DFT results

| crystal | symmetry | case | method | remark | γ_surf [J m⁻²] |
|---|---|---|---|---|---|
| Ag₂S | Pn3̄m | (221) face | r²SCAN | may be polar | 0.37 |